Calculated properties

Within MVS, Mn$_{2}$ScSi$_{2}$ [#139] is found to have an electronic DOS in a window of about ±0.2 eV centered on the Fermi energy of 0.600 states/eV per atom, a spin polarization near the Fermi level of -7.80 % and a max. atomic spin moment m$_{s}$ of 2.574 μB.
delafossite PdRhO$_{2}$ (uniaxial strain ∥ [11$\bar{2}$0]: -3%) was studied in DFT-HSE06, where its frequency of the lowest Γ-point optical mode (negative values denote imaginary frequencies) equals 152.8 cm⁻¹.
Pt$_{2}$RuNb [#123] was studied in HISS+SOC, where its electronic DOS in a window of about ±0.2 eV centered on the Fermi energy equals 0.503 states/eV per atom and its mean Fermi velocity ⟨v$_{F}$⟩ equals 4.559 10⁵ m/s.
Within DFT-r2SCAN, ScAg$_{2}$BO$_{4}$ [#82] (sheared by +1.2% between the [100] and [001] axes) is found to have a strain energy E$_{s}$ of 0.077 meV/atom and a shear component of the stress tensor of 0.173 GPa.
AlGa$_{6}$N$_{7}$ [#160] was studied in DFT-PBEsol, where its bulk modulus B equals 190 GPa.
BaYB2O6 [R-3] was studied in DFT-PBEsol, where its average volume per atom equals 14 Å³/atom.
CdCu$_{2}$SiS$_{2}$Se$_{2}$ [#5] was studied in DFT-r2SCAN, where its orientationally averaged effective hole mass (harmonic average) equals 0.456 m_0.
Within DFT-r2SCAN, YTeH [#187] is found to have a formation energy of -1.4 eV atom⁻¹.
Li$_{2}$NaF$_{3}$ [#139] was studied in DFT-HSE06, where its electron effective mass m* equals 0.64 m_0.
Within HISS, Ga$_{3}$ZnY$_{4}$ [#123] is found to have an electronic DOS in a window of about ±0.2 eV centered on the Fermi energy of 0.342 states/eV per atom.
TlSiP [R3m] (on the lattice of AlSiP) was studied in DFT-HSE06, where its calculated energy gap equals 0.7 eV.
Within MACE-MPA-0 (machine-learned potential), VInSbF6 [P3] is found to have a frequency of the lowest Γ-point optical mode (negative values denote imaginary frequencies) of 70.00 cm⁻¹.